- Zr₂GeAsS₄ in P-3m1, (0001) facet: r²SCAN specific surface energy 0.04 J/m^2
- CuGa₂O₄ in P2₁/m, (001) facet: r2SCAN+U+rVV10 specific surface energy 1.08 J/m^2
- CrTe₇O₁₆ in P1, (010) facet: r²SCAN specific surface energy 0.56 J/m^2
- Ca2GaAlO5 in Ima2, (411) surface: r²SCAN (remark: may be polar) specific surface energy 1.52 J/m^2
- K₇AgV₈Te₈O₄₈ in P-3, (01-11) facet: r²SCAN specific surface energy 0.43 J/m^2
- AgIr(SO4)2 in C2/m, (101) surface: r²SCAN specific surface energy 0.57 J/m^2
- CsYAc₂Sb₂Te₂ in R-3m, (01-18) facet: r2SCAN+rVV10 specific surface energy 0.50 J/m^2
- Ca₂MgPd₁₃Si₂ in P4mm, (001) facet: r²SCAN specific surface energy 1.30 J/m^2
- NiPtSi₂ in Pmc2₁, (110) facet, spin polarisation off: r²SCAN specific surface energy 1.44 J/m^2
- BaCd2O3 in Immm, (010) surface: r²SCAN specific surface energy 0.72 J/m^2
- Mg₈MoCd₇AlSn₁₅As₃₂ in P-4, (111) facet: r2SCAN+rVV10 (remark: may be polar) specific surface energy 0.74 J/m^2
- Li₂MgSiTe₄ in I-4, (132) facet: r2SCAN+rVV10 specific surface energy 0.48 J/m^2
- LiCuGaAlS₄ in P222₁, (011) facet: r2SCAN+rVV10 specific surface energy 0.75 J/m^2
- CaLa₂SnO₆ in P2₁/c, (11-2) facet: r2SCAN+rVV10 specific surface energy 1.30 J/m^2
- BaAl2O(BO3)2 in R32, (10-14) surface: r²SCAN specific surface energy 0.84 J/m^2
- Ge₄SiSb₃ in R3m, (0001) facet: optB86b-vdW specific surface energy 0.20 J/m^2
- Ca₃Lu₃Ir₃PtGe₂Si₄ in Cm, (100) facet: r²SCAN specific surface energy 1.04 J/m^2
- Ti2TaGa2C2 in P-3m1, (0001) surface: r²SCAN specific surface energy 1.22 J/m^2
- NaCaSbO₄ in P2₁/c, (011) facet: r²SCAN specific surface energy 0.86 J/m^2
- SiO₂ in Ibam, (100) facet: r²SCAN specific surface energy 1.41 J/m^2; vs measured: SiO2 (phase not stated): mean surface energy = 0.3 J/m²
- Ta₃C₂ in R3m, (0001) facet: r²SCAN specific surface energy 2.86 J/m^2
- NdMgSi2 in I41/amd, (114) surface: r²SCAN specific surface energy 1.00 J/m^2
- ZrNi₄Cd in F-43m, (111) facet, spin polarisation off: r²SCAN specific surface energy 2.03 J/m^2
- Mg₂MnN₂ in Ibam, (121) facet: r2SCAN+rVV10 specific surface energy 1.20 J/m^2
- Zr₃N₄ in Cmcm, (001) facet: r²SCAN (remark: may be polar) specific surface energy 1.69 J/m^2
- Pd₇PtIn₂Al₂ in Pm, (100) facet: r2SCAN+rVV10 specific surface energy 1.77 J/m^2
- GeSi7 in R-3m, (10-11) surface: r²SCAN specific surface energy 1.44 J/m^2
- Ra2Hf6N9 in P-1, (001) surface: r²SCAN specific surface energy 0.25 J/m^2
- PrSmAl2O6 in R32, (02-21) surface: r²SCAN specific surface energy 1.68 J/m^2
- MgZnGaBr₇ in Cc, (021) facet: r²SCAN (remark: perhaps lowered by a distortion) specific surface energy 0.17 J/m^2
- ordered Ta₀.₅Nb₀.₅ in Cmmm, (113) facet: r²SCAN specific surface energy 2.71 J/m^2
- Li₂CdTe₂ in P3m1, (01-12) facet: r2SCAN+rVV10 specific surface energy 0.34 J/m^2